DFT results

r2SCAN gives AgSbSO2F6 [P21/c, no. 14] an EFG Vzz (Ag) of 1.77 ×10²¹ V/m², an asymmetry parameter η of the Ag EFG tensor of 0.49, an EFG Vzz (Sb) of -0.83 ×10²¹ V/m², an asymmetry parameter η of the Sb EFG tensor of 0.28, a Sb NQCC (absolute value) of 10.8 MHz and a Sb NQR frequency ν_NQR (highest line) of 3.21 MHz. r2SCAN+rVV10 gives Na8Sb2Po [Immm] a 5s-projected electron count per Sb site in the occupied bands of 1.7, a centre of gravity of the occupied Sb 5s states with respect to the top of the valence band of -7.94 eV, a 5p-projected electron count per Sb site in the occupied bands of 4.8, a centre of gravity of the occupied Sb 5p states with respect to the top of the valence band of -0.97 eV, a 6p-projected electron count per Po site in the occupied bands of 5.2 and a centre of gravity of the occupied Po 6p states with respect to the top of the valence band of -2.28 eV. r2SCAN+rVV10 gives Ag2TeSe [P1, no. 1] an Ag 4d PDOS at EF (states/eV/Ag atom) of 0.23, a Te 5s PDOS at EF (states/eV/Te atom) of 0.013, a Te 5p PDOS at EF (states/eV/Te atom) of 0.55 and a Se 4p PDOS at EF (states/eV/Se atom) of 0.99. r2SCAN+rVV10 gives Ba6BiP3 [P21/m, no. 11] a modulus of rigidity (G) of 11.8 GPa, a tensile modulus of 31.1 GPa, a ν of 0.32, a ρ_calc of 4.66 g/cm3, a bulk modulus of 28.8 GPa and a universal elastic anisotropy index of 0.39.